We ran r2SCAN+rVV10 on the etch step (*O)2SiF2 + CF4(g) → (*O)SiF3 + *OCF3 (CF4 breaking the Si-O back bond) on α-quartz SiO<sub>2</sub>(0001) slab at a geminal hydroxyl coverage of 9.7 OH/nm² (cell area 1.44 nm²) (remark: not checked against measurements) and found that its binding energy of the reactant to the surface (negative if bound) is -0.21 eV, its ΔE<sub>rxn</sub> from isolated reactants to product is 1.65 eV and its ΔE<sub>r</sub> for the best of the sites examined (separated reactants to product) is 0.99 eV.

When the etch step F2(g) → F (on a further Si and a further Si) + F (on the site's own Si), with the surface's Si-Si parted (the first reaction of F2 near the Si-Si dimer bond of (*Ge)(*Si)(*SiH)SiH; Ge in place of one of the site's Si neighbours) on Si(100)-(2×1) passivated with one H per dimer atom (two per dimer) (1.18 nm² supercell) is calculated with HSE06-D3(BJ)//r2SCAN+rVV10 (remark: not checked against measurements), the initial-state adsorption energy E<sub>ads</sub> (negative values indicate binding) is -0.02 eV and the reaction energy referenced to the separated reactants is -5.72 eV.

We ran rev-vdW-DF2//r2SCAN+rVV10 on the reaction SiH4(g) + Cl* → H* + SiH3Cl(g) (exchange with a surface group; the two bonds swap partners) at a surface Ge atom next to Ge on Si(001) surface with a 2×1 surface unit cell and Cl termination (2.36 nm² supercell) (remark: not checked against measurements) and found that its binding energy before reaction (negative if bound) is -0.13 eV.

We ran r2SCAN+rVV10 on the reaction O-H* + SiMe3(NC4H8) → O-SiMe3* + pyrrolidine (first ligand exchange) on hydroxylated m-HfO<sub>2</sub>(-111) (2.3 terminal OH nm⁻², 2.3 bridging OH nm⁻²) (1.31 nm² supercell) (remark: not checked against measurements) and found that its binding energy before reaction (negative if bound) is -1.38 eV, its reaction energy with both reactants and products at infinite separation is -1.01 eV, its product-complex energy relative to the separated reactants (products adsorbed, not yet desorbed) is -1.61 eV and its energy needed to release the adsorbed product into the gas phase is 0.59 eV.